{"compound": "amorphous In-Zn oxide (In:Zn = 1:1)", "system": "O atom (neighbours Zn at 1.95 Å (which has 4 O), In at 2.09 Å (5 O), In at 2.16 Å (6 O), In at 2.23 Å (5 O); 2.56 Å from the defect) at an O vacancy holding one H (charge +1; as H on metal; the missing O was bonded to 3 In and 1 Zn; nearest metals Zn at 1.8 Å, In at 2.2 Å, In at 2.3 Å, In at 2.8 Å and In at 2.9 Å)", "method": "LAK on r2SCAN geometries", "remark": "such values missed their lab check; a learned potential made the glass", "¹⁷O quadrupolar coupling constant C_Q [MHz]": -1.62, "electric field gradient asymmetry parameter": 0.86}